hybrid DFT (HSE06) gives monoclinic Li6NClF2 (space group C2/m, No. 12) a computed energy gap of 3.05 eV.